Calculated properties

A ruthenium interstitial (Ru$_{i}$) in rhombohedral TiBaO$_{3}$ (dopant-favourable growth limit, μ_Ru − μ_Ru(elemental) = 0 eV) was studied in r²SCAN with HSE06 band edges (remark: a lower state may be missing; not checked against measurements), where its formation energy in the +4 charge state with the Fermi level at the valence band maximum equals -2.83 eV, its formation energy in the +3 charge state with the Fermi level at the valence band maximum equals -1.56 eV, its formation energy in the +2 charge state with the Fermi level at the valence band maximum equals 0.63 eV, its formation energy in the +1 charge state with the Fermi level at the valence band maximum equals 2.84 eV, its formation energy in the 0 charge state with the Fermi level at the valence band maximum equals 5.95 eV and its defect formation energy at mid-gap equals 4.37 eV.

An O atom (bonded to 2 In and 1 Ga; 3.28 Å from the defect) at an O vacancy with one H 2.9 Å away (charge -1; as H on metal; the missing O was bonded to 3 In; the metals nearest to the vacant site are In at 1.9 Å, In at 1.9 Å, In at 2.0 Å, Zn at 2.9 Å and Ga at 3.5 Å) in a-InGaZnO$_{4}$ model prepared by cooling at 3 K/ps was studied in LAK on r²SCAN geometries (remark: such values missed their lab check; a learned potential made the glass; metals trap two of the electrons, and in HSE06 such forms are almost never as stable as charge +1; includes a lasting rearrangement of the glass), where its ¹⁷O NMR quadrupolar coupling parameter C_Q equals 4.96 MHz.

The band of the skeletal bend at Mo bonded to five C and O (mixed with the skeletal bend at C bonded to Mo and O; 2 modes per cell) at the reacting site after the step Mo(CO)6 → Mo(CO)5* + CO on (101) surface of α-cristobalite SiO$_{2}$ with 4.9 Q³ silanols/nm² (cell area 1.6 nm²) was studied in DFT (PBEsol) (remark: not checked against measurements; the product may have lower forms), where its out-of-plane IR intensity per cell equals 31 km/mol.

Within HISS, Sn on Ga's site with added H near the interface of amorphous SiO2 on β-Ga2O3(-201) (2.6 Å into β-Ga$_{2}$O$_{3}$ from interface 1) (remark: one site in one model; shallow levels aren't counted; includes a wider rearrangement of the stack) is found to have a stable charge with the Fermi level at the VBM of β-Ga$_{2}$O$_{3}$ of 2 e and a stable charge with the Fermi level at the CBM of β-Ga$_{2}$O$_{3}$ of 0.00 e.

In dopant on the Si sublattice at the C core of the 90° Shockley partial on the basal plane in SiC in P6$_{3}$mc, hexagonal (4H polytype, Burgers vector 1/3⟨1-100⟩, line along ⟨11-20⟩, glide plane (0001), core structure: glide set, with the single-period reconstruction, one defect per 12.3 Å of line) was studied in DFT (r2SCAN) (remark: not checked against measurements), where its (0/-1) transition level above the bulk valence band maximum for the defect in bulk material equals 0.22 eV.

the reaction IrCp(CO)2* → IrCp(CO)* + CO* on Ir(111) precovered with 1.2 (Cp) per nm² (surface cell area 1.61 nm²) was studied in rev-vdW-DF2 (remark: this method missed its lab check on clean surfaces' barriers; it binds differently on the clean surface), where its transition-state destabilization relative to the clean surface, both energies referenced to the gas (positive = less stable) equals 0.29 eV.

Within LAK on r²SCAN geometries, an In atom (bonded to 5 O; to 6 O without the defect; 2.65 Å from the defect) at an O vacancy (charge 0; the missing O was bonded to 2 In and 2 Ga; nearest metals Ga at 1.6 Å, Ga at 1.7 Å, In at 2.6 Å, In at 2.8 Å and Ga at 3.4 Å) in amorphous InGaO_x (In/Ga = 2/1) (remark: such values missed their lab check, which had only other elements; a learned potential made the glass; includes a lasting rearrangement of the glass) is found to have a quadrupole coupling constant C_Q of ¹¹⁵In of 210 MHz.

Al(CH3CH(CH2)CH3)3 adsorbed on Al/Sc-terminated Al3Sc(111) precovered with 10.3 Sc per nm² (2.03 nm² cell) was studied in r²SCAN+rVV10//rev-vdW-DF2 (remark: the same calculation in rev-vdW-DF2 missed its lab check on clean surfaces; the surface itself rearranges; may include the slab's own magnetism), where its surface binding energy of the adsorbate, E$_{b}$ (negative if bound) equals -3.54 eV and its change in adsorption energy relative to the clean surface (positive = weaker binding) equals -1.94 eV.

Within r²SCAN+rVV10, the ligand transfer F* + Ga(CH3)3 → CH3* + GaF(CH3)2, which hands CH3 to a top Hf atom (originally bonded to 5 F and 1 O) on amorphous HfO$_{2}$ film surface carrying 6.7 fluorine atoms per nm² (1.19 nm² surface cell) (remark: this method missed its lab check on barriers; a higher saddle may lie on the way; a lower path may exist; a more strongly bound state lies off this path; one patch of a glass that a learned potential made; the barrier may be largely the molecule's release from another site; the saddle may be that of another motion; the surface is metastable, as it has a lower form) is found to have an overall barrier height with desorption, max(E$_{j}$ − E$_{i}$) for state j after state i of 1.98 eV.

a wurtzite-type Al$_{0.67}$Sc$_{0.33}$N(0001) capacitor with Ti-terminated TiN(111) electrodes at zero bias (8 cation planes thick, ordered alloy with zigzag chains of the rarer cation, rock-salt TiN strained to fit the film, abrupt single-domain model, polarized from bottom to top, with one N vacancy in the layer of cation plane 7 from the bottom, one per 55 Å², neutral cell, planes counted from the interface that the polarization points away from) was studied in r²SCAN+rVV10 (remark: not checked against measurements; the electrode is strained by up to 5.6%), where its out-of-plane polar shift between the cation and anion sublattices at cation layer 7 equals 0.57 Å and its out-of-plane polar shift between the cation and anion sublattices at cation layer 8 equals 0.64 Å.

An O atom (neighbours Ga at 1.87 Å (which has 4 O), Zn at 1.90 Å (4 O), Zn at 2.03 Å (4 O); 3.64 Å from the defect) at an O vacancy (charge 0; the missing O was bonded to 1 Ga and 2 Zn; nearest metals Zn at 1.3 Å, Ga at 1.6 Å, Zn at 2.2 Å, Zn at 3.4 Å and Ga at 3.4 Å) in amorphous Ga-Zn oxide (Ga:Zn = 1:2) (1 eV broadening, energy scale calibrated to ZnO's measured peak) was studied in r²SCAN with a full core hole (remark: not checked against measurements; a learned potential made the glass), where its O K-edge absorption cross section at the 1st of 3 peaks equals 1.09 Mb, its O K-edge absorption cross section at the 2nd of 3 peaks equals 0.91 Mb and its absolute height of the 3rd of 3 oxygen K-edge absorption peaks equals 0.44 Mb.

Within transition-state theory on r²SCAN+rVV10 with PBEsol's prefactor, one Ag adatom at the A step of Pt(111), the step with a square microfacet (remark: this method missed its lab check on barriers; the slab's magnetism may be an artefact) is found to have a Γ$_{hop}$ per path for step descent at 25 °C of 4.7e+07 s⁻¹, a Γ$_{hop}$ per path for step descent at 100 °C of 3.8e+08 s⁻¹, a Γ$_{hop}$ per path for step descent at 250 °C of 4e+09 s⁻¹ and a Γ$_{hop}$ per path for step descent at 400 °C of 1.5e+10 s⁻¹.

A surface Si atom (bonded to 3 N, and to F of the adsorbate; 0.4 Å below the adsorbate-free surface's top heavy atom; one of 2 alike) beside reacted SiF4 (split into F3Si (on N and Si) and F (on Si)) on clean (0001) surface of β-Si$_{3}$N$_{4}$ (adsorbed at an areal density of 0.67/nm²) was studied in PBEsol ΔSCF on r²SCAN+rVV10 geometries (remark: its lab check passed, but had no case like this; the surface is metastable, as it has a lower form; other products may be lower), where its Si 2p3/2 binding energy (referenced to the vacuum level of the adsorbate-free surface, calibrated to one measured line) equals 107.53 eV and its XPS chemical shift of Si 2p3/2 from the substrate component equals 0.81 eV.

Within harmonic transition-state theory on rev-vdW-DF2, the dissociation of SiH$_{3}$OCH(CH$_{2}$N(CH$_{3}$)$_{2}$)(CH$_{3}$)* into SiH$_{2}$OCH(CH$_{2}$N(CH$_{3}$)$_{2}$)(CH$_{3}$)* and H* on Ni(111) (remark: this method missed its lab check on barriers; the path may rise further; it probably has a faster way to split; only an estimate, as no saddle converged) is found to have a log10 of the forward rate constant in s⁻¹ at 200 °C of 9.8, a log10 of the forward rate constant in s⁻¹ at 300 °C of 10.2, a log10 of the forward rate constant in s⁻¹ at 400 °C of 10.5, a lg(k$_{rev}$/s⁻¹) at 300 °C, site-normalised, unit coverages of -5.2 and a log10 γ at 300 °C, γ = reaction probability per gas-surface collision of -0.1.

Within LAK on r²SCAN geometries, an O vacancy (charge +1; the missing O was bonded to 4 Zn; nearest metals Zn at 1.8 Å, Zn at 2.1 Å, Zn at 3.1 Å, Zn at 3.2 Å and In at 3.4 Å) in amorphous In-Ga-Zn-O (In:Ga:Zn = 1:1:4) (remark: not checked against measurements; a learned potential made the glass; it may ionize in a larger cell; this form is never the stable one in HSE06) is found to have a square root of the second central moment of the full EPR spectrum due to In, Ga and H hyperfine interactions of 9.8 mT, a standard deviation σ of the entire In, Ga and H hyperfine pattern in ESR after removing the nucleus with the largest contribution of 3.8 mT and a normalized participation ratio of the spin density (~160-atom cell) of 0.058.

Within r²SCAN+rVV10//rev-vdW-DF2, SiH3SiHSiH3 adsorbed on Si-terminated IrSi(011) (axes b < a < c) precovered with 8.9 Cl per nm² (1.57 nm² cell) (remark: the same calculation in rev-vdW-DF2 missed its lab check on clean surfaces; the layer rearranges into a higher form than its reference, and a lower one may exist; an adsorbate has partly split; an adsorbed state may be short-lived) is found to have a change in adsorption energy relative to the clean surface (positive = weaker binding) of 1.87 eV.